{"formula": "ordered Ta0.5Nb0.5As", "sg": "Imm2", "case": "(001) plane strained biaxially by -1%", "xc": "PET-OMat-S (machine-learned potential)", "atomic volume [Å3/atom]": 17.6}